Simulation summary

We ran HSE06-D3(BJ)//r²SCAN+rVV10 on the reaction N-H* + AlMe3 → N-AlMe2* + CH4 (first ligand exchange) on α-cristobalite SiO2(101) with NH2 at an areal density of 4.9 × 10¹⁴ cm⁻² (cell area 1.63 nm²) (remark: the surface is metastable, as it has a lower form) and found that its theoretical thin-slab band gap including surface states before the reaction is 6.05 eV, its pre-reaction HOMO level of the slab relative to E_vac is -6.70 eV, its slab LUMO energy relative to vacuum before the reaction step is -0.64 eV, its theoretical HOMO–LUMO gap of the thin slab at the TS (including surface states) is 5.47 eV, its theoretical energy gap of the reacted thin slab including surface states once any gaseous product has left is 5.90 eV and its highest occupied level of the slab relative to the vacuum level after the reaction and removal of any gaseous product is -6.73 eV.
When the reaction SiH3Cl(g) → SiH2Cl* + H* (dissociative adsorption) at the two atoms of one dimer (bare Si and bare Si) on otherwise Cl-passivated Si(001)-(2 × 1) surface (cell area 2.36 nm²) is calculated with HSE06-D3(BJ)//r²SCAN+rVV10 (remark: its k-points omit Γ, so the gap may be too wide), the theoretical thin-slab band gap including surface states before the reaction is 1.56 eV, the pre-reaction HOMO level of the slab relative to E_vac is -6.31 eV, the slab LUMO energy relative to vacuum before the reaction step is -4.75 eV, the theoretical HOMO–LUMO gap of the thin slab at the TS (including surface states) is 2.01 eV and the theoretical thin-slab band gap including surface states with the products adsorbed is 2.29 eV.
We ran HSE06-D3(BJ)//r²SCAN+rVV10 on the etch step (*N)2SiF2 + HF(g) + HF(g) → (*N)SiF3 + *NH + HF(g) (HF breaking the Si-N back bond, with a second HF as the proton's relay; once the site has reacted with 1 HF) on amorphous Si3N4 with F and NH surface densities of 4.3 and 4.3 nm⁻², respectively (cleavage of the 1.72 Å bond of the Si initially coordinated by F at 1.58 and 1.58 Å and N at 1.72 and 1.74 Å, cell area 1.16 nm²) (remark: its edge-sharing tetrahedra may be unusually reactive; one patch of a glass that a learned potential made; one site of one small amorphous model; the surface is metastable, as it has a lower form) and found that its theoretical thin-slab E_gap incl. surface states after reaction and desorption of any volatile product is 5.07 eV, its highest occupied energy level of the slab relative to vacuum after the reaction step and removal of any gaseous product is -6.74 eV and its lowest unoccupied eigenvalue of the reacted slab, referenced to the vacuum level, with no gas-phase products present is -1.66 eV.